crystal, space group, system, theory, result
CoMn, "Pm3̄m, no. 221", -, RPBE, E_f -0.02 eV/atom
BaCaHf₂O₆, "P4/mmm, no. 123", -, GGA-PBEsol, volume 14.0 Å³ per atom
SnGeS₂, "P4/mmm, no. 123", -, PET-OMAD-S (machine-learned potential), Hill shear modulus 28.10 GPa; polycrystalline Young's modulus (Hill) 74.13 GPa; C11 104.3 GPa; C12 78.94 GPa; C13 21.41 GPa; C33 161.6 GPa
LiRuN, "P6₃mc, no. 186", (0001) plane strained biaxially by +2.4%, TPSS, "theoretical direct gap Eg,dir 0.916 eV"
ZrSSe, "P3m1, no. 156", -, PET-OMAD-S+D3(BJ) (machine-learned potential), E_f -1.51 eV/atom
PdAuBi8, C222, -1.5% uniaxial strain along [010], GGA-PBEsol, DOS within ~0.2 eV of EF 0.570 states/eV per atom; elastic strain energy 1.184 meV/atom; σ_uniaxial (tensile > 0) -0.794 GPa
Ag2CaO2, C2/c, -, GGA-PBE, mean bond length between the Ca site and its 4 nearest neighbours 2.275 angstrom
Mg₅ZnO₆, "C2/m, no. 12", "(010)-plane biaxial strain: +1.5%, cell clamped out of plane", SevenNet-l3i5 (machine-learned potential), elastic strain energy 4.858 meV/atom; avg. in-plane stress (+ = tension) 5.210 GPa